Simulation summary

formula & space group & case & method & result & lab value \\
\hline
CaPbTe2 & R-3m & - & optB86b-vdW & V/N 33.4 Å3/atom & - \\
Sc$_5$Ru$_{19}$P$_{12}$ & P$\bar{6}$2m & - & r2SCAN & modulus of rigidity (G) 83 GPa; Young's modulus (Y) 222 GPa & - \\
Ti5Ge & Cmmm & (010) surface & r2SCAN & specific surface energy 1.57 J/m^2 & - \\
In$_2$TeSe$_4$ & I4/m & neutral missing In atom, In-rich limit & r²SCAN+rVV10 & energy of formation 3.82 eV & - \\
Sc2CuGa3 & Pmm2 & - & r²SCAN+rVV10 & V/N 16.8 Å3/atom & - \\
Ce3Ni2Ge7 & Cmmm & - & r2SCAN & net magnetic moment μ 0.00 μB per atom & - \\
YTa$_3$N$_6$ & Ia$\bar{3}$ & - & r2SCAN & ⟨γ⟩_Wulff 1.126 J/m^2; Wulff area ratio A$_{hkl}$/A$_{total}$ for the dominant form 100 %; degree of flatness of the equilibrium particle shape 1; elongation of the equilibrium crystal shape 1; sphericity of the Wulff shape 0.85; formation energy at a particle size of 5 nm -1.269 eV per atom & - \\
NiGeO$_2$ & P2$_1$ & neutral missing O atom, O-rich limit & r²SCAN+U & energy of formation 4.08 eV & - \\
HfTiAs & Pnma & (210) surface & r2SCAN & WF 3.71 eV & - \\
Ag$_2$Al$_2$SeS$_3$ & C2 & - & r²SCANh & calculated minimum direct energy gap 2.99 eV; calculated E$_g$^SOC 2.94 eV; density 4.20 g/cm^3; formation energy ΔE$_{cp}$ relative to the most competing phases 4 meV/atom & - \\
Pt4AuZn & Cmmm & - & r2SCAN & V/N 15.3 Å3/atom & - \\
BiCuS & Pnma & (210) surface & r2SCAN & specific surface energy 0.26 J/m^2 & - \\
thortveitite-type magnesium pyroarsenate & - & - & r²SCAN+U & elongation of the equilibrium crystal shape 1.384; degree of flatness of the equilibrium particle shape 1.29; Wulff area ratio A$_{hkl}$/A$_{total}$ for the dominant form 57 %; ⟨γ⟩_Wulff 0.75 J/m^2; formation energy at a particle size of 5 nm -2.066 eV per atom; sphericity of the Wulff shape 0.87 & - \\
scheelite-type yttrium orthovanadate(001) surface & I4$_1$/a & - & r²SCAN+rVV10 & semi-local DFT electron affinity (EA) 4.40 eV; ionization potential (semilocal DFT) 7.57 eV & - \\
Y$_2$GaSn(012) surface & P2$_1$/m & - & PBEsol & WF 3.83 eV & - \\
Tl$_3$SiTe$_3$ & P$\bar{1}$ & - & r²SCAN+rVV10 & ΔE$_f$ -0.31 eV per atom & - \\
Mg$_7$ZnSb$_8$F$_{40}$(110) surface & P1 & - & r2SCAN & specific surface energy 0.46 J/m^2 & - \\
monoclinic barium bismuthate & C2/m & - & HSE06 with spin-orbit coupling & calculated electronic band gap 0.59 eV & - \\
Ag2Al2Te3Se & C2 & - & HSE06 & valence-band N$_v$*K* at the HSE06 level 0.9; smallest eigenvalue of the HSE06 hole effective mass tensor 0.31 m_0; HSE06 hole effective mass along the heaviest direction 0.90 m_0; smallest HSE06 direct gap between the top two valence bands near the band edge 0.12 eV; assured N$_v$*K* for holes (HSE06) 0.9; assured hole density-of-states effective mass (HSE06) 0.50 m_0 & - \\
AgCuZnSiTe$_4$ & I$\bar{4}$ & - & r²SCAN+rVV10 & modulus of rigidity (G) 22 GPa; Young's modulus (Y) 59 GPa & - \\
Heusler LiAg2Sn & Fm-3m & (110) surface & r2SCAN & ΔE_H* (r2SCAN) -0.06 eV; ΔE_Cl* (r2SCAN) -1.61 eV; difference in adsorption energies (H minus Cl) at the r²SCAN level 1.55 eV & - \\
K$_3$MnO$_3$(10$\bar{1}$) surface & P2$_1$/c & - & r²SCAN+U & specific surface energy 0.42 J/m^2 & - \\
Ta$_3$W$_2$Mo$_4$ & P$\bar{3}$m1 & - & r²SCAN+rVV10 & modulus of rigidity (G) 115 GPa; Young's modulus (Y) 302 GPa & - \\
Ag$_2$GaAlSe$_4$ & I$\bar{4}$ & - & HSEsol & calculated minimum direct energy gap 1.79 eV; calculated E$_g$^SOC 1.74 eV; density 5.42 g/cm^3; formation energy ΔE$_{cp}$ relative to the most competing phases 1 meV/atom & - \\
Hf$_{15}$HgC$_8$N$_8$ & P1 & - & r2SCAN & ΔE$_f$ -1.34 eV per atom & - \\
ZnInAlO4 & Cmcm & - & r²SCANh & calculated electronic band gap 3.17 eV & - \\
Ta$_3$Fe$_3$AlSi$_5$(013) surface & Immm & - & r2SCAN & specific surface energy 2.25 J/m^2 & - \\
MgHg$_2$CdTe$_4$ & I$\bar{4}$2m & - & r2SCAN & bulk modulus 39 GPa & - \\
Ti$_5$NbC$_3$ & C2/m & - & r2SCAN & bulk modulus 146 GPa & - \\
CuGeO3 & P21/c & - & r²SCAN+U+rVV10 & bulk modulus 187 GPa & CuGeO3 (Pmma): bulk modulus 40 GPa \\
Mn$_2$HfS$_6$ & P$\bar{3}$m1 & - & r²SCAN+rVV10 & ΔE$_f$ -1.10 eV per atom & - \\
Ag$_2$CdSnSeS$_3$ & Cm & - & HSE06 & calculated minimum direct energy gap 1.11 eV; calculated E$_g$^SOC 1.10 eV & - \\